First-principles data

CHGNet 0.3.0 (machine-learned potential) run on CdZn4Se5 (I-4m2), (100) surface, 4.0 Å film finished: γ_surf = 0.18 J m-2
vdW-DF2 run on Al5GaSb6 (No. 8), (010) surface plane, d_slab = 19.8 Å finished: calculated energy band gap = 0.91 eV
DFT-LDA run on L10 NiCu (P4/mmm), Pt substituting for Ni, 6.25% Pt finished: lattice parameter a = 2.450 Å, c = 3.524 Å, average of the 12 shortest interatomic distances from the doping site = 2.517 Å, volumetric strain based on volume per atom = 1.716 %
DFT (PBE) run on CoAg (P-6m2) finished: lowest zone-centre optic mode frequency (negative when imaginary) = 88.65 cm⁻¹
rev-vdW-DF2 run on MnPSe3 (C2/m), sheet, 2 layers finished: cleaving energy = 0.30 J m-2
HSE06 hybrid DFT run on 9R-SZn, (11-20) surface plane, d_slab = 7.5 Å finished: E_vac − E_VBM = 6.83 eV; vs experiment: SZn (phase not stated): ionisation energy 7.5 eV
DFT (PBE) run on O3SnZn (No. 12) finished: effective mass of electrons = 0.25 mₑ
DFT (PBE) run on HfZrSe2Te2 (P3m1), I substituting for Se (next to 3 Hf), 1 in 8 (remark: doubtful: it includes the strain energy of another functional's geometry) finished: energy of substitution = 0.61 eV